Pd6Al [#166], (0001) face by DFT-r2SCAN => WF 4.84 eV
Ho3PbN [#221], (211) face by DFT-r2SCAN => WF 2.82 eV
Ca3Pd2 [#148], (10-10) face by r2SCAN+rVV10 => WF 3.04 eV
Ti5N2 [#15], (310) face by r2SCAN+rVV10 => WF 3.75 eV
sillenite Bi12GaO20, (110) face by r2SCAN+rVV10 => WF 5.24 eV
ordered Ta0.5Nb0.5 [#221], (110) face by DFT-r2SCAN => WF 4.69 eV
La2Ni2Zn [Immm], (011) surface, no spin by DFT-r2SCAN => WF 2.45 eV
Fe5Co4 [#139], (109) face by DFT-r2SCAN => WF 4.92 eV
ZnHf6N3 [P21/m], (30-2) surface by DFT-r2SCAN => WF 3.63 eV
YTa3C4 [Cmmm], (201) surface by DFT-r2SCAN => WF 3.15 eV
ordered Hf0.5Zr0.5Os [#225], (100) face by r2SCAN+rVV10 => WF 3.48 eV
CaMgGa3 [#119], (112) face by DFT-r2SCAN => WF 3.95 eV
Ta2NbB2 [#127], (210) face by DFT-r2SCAN => WF 4.41 eV
Sc6GeTe5 [#12], (131) face by DFT-r2SCAN => WF 3.43 eV
Pd5InAl2 [I4/mmm], (114) surface by DFT-r2SCAN => WF 4.74 eV
LaNi3Ge2 [#194], (10-13) face, spin polarisation off by DFT-r2SCAN => WF 3.70 eV
SrCaSi3 [Cmcm], (131) surface by DFT-r2SCAN => WF 3.46 eV
Sc3Ni2Ir [#164], (01-13) face by r2SCAN+rVV10 => WF 3.68 eV
Hf2CuN [#63], (001) face by DFT-r2SCAN => WF 3.72 eV
ordered NiGe0.125Si0.875 [#2], (011) face, spin polarisation off by DFT-r2SCAN => WF 4.66 eV
TiPt2Cu [#139], (114) face by r2SCAN+rVV10 => WF 4.53 eV
Y3GeN2 [#12], (11-1) face by DFT-r2SCAN => WF 3.03 eV
ZrNiAl-type LaPdSn, (10-10) face by DFT-r2SCAN => WF 2.71 eV
lanthanum hexaboride (LaB6) [#221], (111) face by DFT-r2SCAN => WF 3.81 eV; vs measured: work function = 2.9 eV (single crystal, (111) face, thermionic and retarding methods)
PtIn [P63/mmc], (10-10) surface by DFT-r2SCAN => WF 4.09 eV
ScCu4Al [Cmmm], (041) surface by DFT-r2SCAN => WF 4.20 eV
SmNiZn2 [Cmcm], (112) surface, no spin by DFT-r2SCAN => WF 3.75 eV
InV2O5 [#63], (023) face by DFT-r2SCAN => WF 4.29 eV
HfTa2N [P4/nmm], (110) surface by DFT-r2SCAN => WF 4.03 eV
La2Ni2Ag [#65], (151) face, spin polarisation off by DFT-r2SCAN => WF 2.78 eV
ordered Hf0.5Zr0.5N [#123], (110) face by DFT-r2SCAN => WF 2.10 eV
MoNiP [#62], (210) face, spin polarisation off by DFT-r2SCAN => WF 4.76 eV